First-principles data

We ran DFT-r2SCAN on O15Ra3Ta4Ti [Pc] and found that its bulk modulus is 140 GPa.
We ran r²SCAN+rVV10 on Cu2S3 [Fdd2] and found that its bulk modulus is 47 GPa.
We ran DFT-r2SCAN on Au2Ca3Ge3 [Cmcm] and found that its bulk modulus is 59 GPa.
We ran DFT-r2SCAN on AuGaSr [Pnma] and found that its bulk modulus is 57 GPa.
When YNiAl4 [Cmcm] is calculated with DFT-r2SCAN, the bulk modulus is 100 GPa.
When Bi2Se4Si [R3m] is calculated with r²SCAN+rVV10, the bulk modulus is 35 GPa.
We ran DFT-r2SCAN on AuPt3 [R-3m] and found that its bulk modulus is 238 GPa.
When Ni9Sb2Si [P4/mmm] is calculated with DFT-r2SCAN, the bulk modulus is 201 GPa.